Calculated properties

With PET-MAD (a learned potential), we obtain for a Σ3 twist (110) grain boundary in Cu with S for its roomy atom, in a 3-fold cell a segregation energy per defect of -0.211 eV, a grain-boundary energy γ_GB of 0.719 J m-2 and an excess volume per unit grain boundary area of 0.314 angstrom.
With PET-MAD (a learned potential), we obtain for a Σ5 twist (100) grain boundary in Cu with its roomy atom taken out, in a 2-fold cell a segregation energy per defect of 0.188 eV, a grain-boundary energy γ_GB of 1.16 J m-2 and an excess volume per unit grain boundary area of 0.452 angstrom.
With HSE06 (CP2K, on a learned potential's structure), we obtain for the O hop at Si(001)/SiO2 (interface model A, path Si⁰-Si²⁺-O, entry #12, Si-Si = 2.33 Å, Si-O-Si = 138°) a ΔE of the hop of 4.81 eV and a migration barrier of 5.11 eV.
Calculations on a Σ11(113) grain boundary in Cu with its roomy atom taken out and Si for its tight atom, in a 2-fold cell with r2SCAN (CP2K, on a learned potential's structure) yield a specific GB resistivity γ of 0.3944 fΩ m².
With HSE06 + SOC, we obtain for the As-for-Si substitution in layer 1 of a-Co0.50Si0.50/Si interface sample 2 (site 1, NN: 1 Co + 3 Si) a segregation energy relative to the bulk of -0.986 eV and an electron injection barrier shift of -0.264 eV.
With PET-MAD (a learned potential), we obtain for a Σ3(111) W GB with Cl inserted in cavity 1 a segregation energy per defect of -1.79 eV, a grain-boundary energy γ_GB of 0.712 J m-2 and an excess volume per unit grain boundary area of 0.825 angstrom.
With PET-MAD (a learned potential), we obtain for gallium diffusing via Si⁰–Si³⁺–O at the SiO2/Si(110) interface strained by -1.2% (model A, entry 1: d(Si–Si) = 2.33 Å, ∠Si–O–Si = 125°) a ΔE of the hop of 0.526 eV and a migration barrier of 1.26 eV.
Calculations on the Ru (20-23) grain boundary (structure 2) with O at interstitial sites 1, 2 and 3 with r2SCAN (our DFT code, on a learned potential's structure) yield a specific GB resistivity γ of 1.025 fΩ m².
With PET-MAD (a learned potential, unrelaxed), we obtain for sample 3 of the Si0.5Ge0.5/amorphous Ti0.50(Si,Ge)0.50 junction with Si replaced by Se at site 3 of plane 1 (neighbour shell of 2 Ti, 1 Ge and 2 Si) a segregation energy relative to the bulk of -2.07 eV.
With a tunnelling model on r2SCAN (our DFT code, unrelaxed), we obtain for a-Ti0.33Si0.67/Si interface model 2 with As_Si in plane 1 (site 1, 4 Si in the first shell) a base-10 logarithm of the contact resistivity in Ω·cm² of -9.31.
Calculations on a Σ13(134) grain boundary in Ir with H at interstitial site 2, S at the roomy substitutional site and Si at the tight substitutional site with PET-MAD (a learned potential) yield a segregation energy per defect of -0.993 eV, a grain-boundary energy γ_GB of 0.426 J m-2 and an excess volume per unit grain boundary area of 1.06 angstrom.
Calculations on O2 on 1 ML Zn/Co(0001) (clean surface) with PET-MAD (a learned potential) yield an O2 dissociation barrier of 0.00 eV and an energy of dissociative adsorption of O2 of -5.04 eV.
With r2SCAN (VASP, relaxed), we obtain for B for Si in plane 2 (site 4, with 1 Ti and 4 Si as neighbours) at a contact of amorphous Ti0.50Si0.50 on Si, sample 7 a segregation energy relative to the bulk of 0.0462 eV, an electron injection barrier shift of 0.171 eV and a volume change on adding the dopant of -11.3 Å³.
With PET-MAD (a learned potential), we obtain for oxygen on a monolayer of Tc on V(110) at -4.5% strain an adsorption energy ΔE_O at θ = 1/4 ML of -3.75 eV, an energy of adsorption of additional oxygen from 1/4 up to 1/2 monolayer coverage of -3.55 eV, an energy of adsorption of additional oxygen from 1/2 up to 1 monolayer coverage of -2.79 eV and a perpendicular O–substrate stretch at θ = 1/4 ML of 546 cm^-1.
With kinetic Monte Carlo on PET-MAD (a learned potential), we obtain for oxygen on a monolayer of Pt on Ru(0001), after 30 L of O2 at 200 K an O* coverage of 0.47 ML.
Calculations on a Σ5(210) GB in Mo with interstitial B at site 1 with PET-MAD (a learned potential) yield a segregation energy per defect of -3.21 eV, a grain-boundary energy γ_GB of -0.37 J m-2 and an excess volume per unit grain boundary area of 0.408 angstrom.